First-principles data

## Ba2CaMgC4O12 (space group Pm)
r²SCAN results
lowest zone-center optical phonon frequency (negative if imaginary): -39.32 1/cm
mean clamped-ion dielectric constant: 2.730
polarization-averaged long-wavelength refractive index: 1.652

## tetragonal Sc$_{4}$SiSe$_{3}$ (space group I4/mmm)
r²SCAN results
N(E) within ~0.2 eV of E$_{F}$: 0.408 states/eV per atom

## tetragonal InZnScLu (space group I4/mmm), +3% (110) biaxial strain
HSE results
computed VBM–CBM gap: 0.00 eV

## orthorhombic Al$_{5}$N$_{3}$O$_{3}$ (space group Pmm2)
HSE results
E$_{form}$: -2.15 eV/atom

## trigonal Zr$_{2}$HfS$_{2}$Se$_{4}$ (space group P3m1), -1.5% (0001) biaxial strain
HSE06+D3(BJ) results
computed VBM–CBM gap: 0.53 eV

## cubic Ir$_{7}$Fe (space group Fm$\bar{3}$m), external pressure of 20 GPa
r²SCAN results
remark: not the ground state
computed VBM–CBM gap: 0.00 eV

## tetragonal AlCu$_{3}$S$_{4}$ (space group I$\bar{4}$2m), uniaxial strain ∥ [001]: +2.25%, transverse dimensions constant
PET-MAD-S 1.6 (machine-learned potential) results
lowest zone-center optical phonon frequency (negative if imaginary): 95.44 1/cm

## YTiMoIr2 (space group I-4m2)
PET-OMat-S (machine-learned potential) results
modulus of rigidity (Hill average): 45.72 GPa
VRH Young's modulus: 125.1 GPa
elastic stiffness constant C$_{11}$: 220.9 GPa
elastic stiffness constant C$_{12}$: 115.2 GPa
elastic stiffness constant C$_{13}$: 132.0 GPa
elastic stiffness constant C$_{33}$: 224.3 GPa

## cubic Cd$_{4}$SiGeO$_{8}$ (space group F$\bar{4}$3m)
GGA-PBEsol results
remark: doubtful
ε(0): 11.7

## tetragonal GaAgZr$_{4}$ (space group I422)
PET-OMat-S (machine-learned potential) results
modulus of rigidity (Hill average): 27.17 GPa
VRH Young's modulus: 74.54 GPa
elastic stiffness constant C$_{11}$: 130.4 GPa
elastic stiffness constant C$_{12}$: 68.42 GPa
elastic stiffness constant C$_{13}$: 85.19 GPa
elastic stiffness constant C$_{33}$: 136.8 GPa

## orthorhombic BeMgC$_{4}$ (space group Cmmm)
r2SCAN+rVV10 results
remark: doubtful: the cell and its end members may not have kept one structure
MgC$_{2}$–BeC$_{2}$ mixing energy (P42/mnm endmembers as reference): -0.355 meV/atom

## orthorhombic Hg$_{4}$PbS$_{5}$ (space group Imm2)
HSE results
computed lowest direct bandgap: 1.592 eV